{"compound": "Ca3In2P4", "space_group": "Pnnm", "method": "HSE06+SOC", "undoped Seebeck coefficient (900 K) [μV/K]": -144}
{"compound": "Ba2Cu3P4", "space_group": "Ibam", "method": "r2SCAN+SOC", "remark": "The undoped crystal's own electrons and holes change the coefficient by 10 μV/K or more up to 10²¹ per cm³ at 300 K, up to 10²¹ at 600 K and up to 10²¹ at 900 K, and the second set's often at heavier doping and lower temperature too. Those values, of which some even have their sign reversed, hang on the overlap, and on giving electrons and holes the same relaxation time. r2SCAN can close a real gap. HSE06 gives these bands no gap", "undoped Seebeck coefficient (a, 300 K) [μV/K]": 1, "undoped Seebeck coefficient (a, 600 K) [μV/K]": -3, "undoped Seebeck coefficient (a, 900 K) [μV/K]": -3, "undoped Seebeck coefficient (b, 300 K) [μV/K]": 4, "undoped Seebeck coefficient (b, 600 K) [μV/K]": 6, "undoped Seebeck coefficient (b, 900 K) [μV/K]": 6}